- amorphous 1:4:1 indium-gallium-zinc oxide, O atom (bonded to 3 Ga; 2.81 Å from the defect) at an O vacancy (charge +2; the missing O was bonded to 2 Ga and 1 Zn; nearest metals Ga at 1.9 Å, Zn at 2.1 Å, Ga at 2.6 Å, Ga at 3.4 Å and Ga at 3.4 Å): LAK on r²SCAN geometries (remark: such values missed their lab check; a learned potential made the glass; includes a lasting rearrangement of the glass) ¹⁷O quadrupole coupling constant (C_Q) 5.55 MHz
- a-InGaO (In:Ga = 1:2), O atom (bonded to 1 In and 2 Ga; 2.63 Å from the defect) (the higher in coupling of 2 such) at an O vacancy holding two H (charge 0; as two H on metals; the missing O was bonded to 3 Ga; nearest metals Ga at 1.9 Å, Ga at 2.3 Å, Ga at 2.4 Å, Ga at 2.9 Å and Ga at 3.0 Å): r2SCAN meta-GGA (remark: such values missed their lab check; a learned potential made the glass) ¹⁷O quadrupole coupling constant (C_Q) 4.14 MHz, asymmetry parameter η of the electric field gradient tensor 0.36